DFT results

niobium phosphide [P-6m2, no. 187] | DFT-PBEsol | speed of sound (longitudinal, polycrystalline) 7.387 km s⁻¹ | transverse elastic wave velocity in the polycrystal 4.267 km s⁻¹ | ΘD (elastic) 564.8 K
rock-salt ZrN [Fm-3m] | PET-OMAD-S (machine-learned potential) | speed of sound (longitudinal, polycrystalline) 7.532 km s⁻¹ | transverse elastic wave velocity in the polycrystal 4.266 km s⁻¹ | ΘD (elastic) 620.9 K; vs experimental value: Debye temperature 515 K (calorimetric)